Calculated properties

| Formula | Space group | Case | Theory | Lattice constant a [Å] | Lattice constant c [Å] | Density [g/cm³] | Mean distance to the nearest neighbour [Å] | Shortest distance from N to its first shell of neighbours [Å] | Longest distance from N to its first shell of neighbours [Å] |
|---|---|---|---|---|---|---|---|---|---|
| rhombohedral HfTi4N5 | R-3m | uniaxially strained by +1.5% along [11-20] | PBE | 3.062 | 37.07 | 7.219 | 2.143 | 2.128 | 2.225 |